formula & symmetry & case & functional & remark & result \\
\hline
Al5P2As3 & R3m & - & SevenNet-l3i5 (machine-learned potential) & - & C44 30.15 GPa \\
Ge3SnSe2Te2 & Pmmm & - & PET-MAD-S 1.6 (machine-learned potential) & - & lowest zone-center optical phonon frequency (negative if imaginary) -124.1 1/cm \\
HfZrN2 & Fdd2 & - & LDA & - & near-Fermi-level density of states (DOS, window half-width ≈ 0.4 eV) 0.255 states/eV per atom \\
HfTiRuN3 & P3m1 & - & r2SCAN & - & near-Fermi-level density of states (DOS, window half-width ≈ 0.2 eV) 0.381 states/eV per atom \\
CeZn5 & P6/mmm & +1.2% biaxial strain in the (11-20) plane & RPBE+D3 & - & net magnetization 0.13 μB/atom \\
InAl3Sb2As2 & C2 & - & PET-OMAD-S+D3(BJ) (machine-learned potential) & - & formation energy from the elements -0.15 eV/atom \\
MgGeN2 & R3m & -0.8% biaxial strain in the (0001) plane & WC & - & total energy per atom referenced to zero strain 1.516 meV per atom; average in-plane stress (σ_xx + σ_yy)/2 (tensile > 0) -2.568 GPa \\
Sr2AlBiO6 & P4/mmm & - & LAK & doubtful & near-Fermi-level density of states (DOS, window half-width ≈ 0.2 eV) 0.032 states/eV per atom \\